[DD-PBE0 on HSE06 geometries] wurtzite gallium nitride (P63mc, hexagonal), N antisite on the Ga site, charge +3, spin 1/2, about Cs symmetry, nucleus: Ga with 4 N at 1.93 to 1.97 Å, 4.96 Å from the atom with the most spin (remark: rough, as it's sensitive to the k-mesh; the isotropic part lacks core polarization): isotropic hf interaction constant a of ⁶⁹Ga = -4.25 MHz, anisotropic part (A∥ − a_iso)/2 of the ⁶⁹Ga hyperfine interaction = 0.42 MHz